Simulation summary

## pristine RuAl(110), surface Ru atom (bonded to 6 Al and 4 Ru, and to O of the adsorbate; level with the adsorbate-free surface's top heavy atom) beside intact adsorbed HCOOH, at a coverage of 1.00/nm²
r²SCAN+rVV10 results
remark: at best metastable, as a reacted form is lower
shortest Ru-Al bond distance: 2.52 Å
d_max(Ru–Al): 2.68 Å
length of the shortest ruthenium–ruthenium bond: 2.90 Å
Ru-Ru bond length (max): 3.01 Å
Ru–O bond length to the adsorbate: 2.23 Å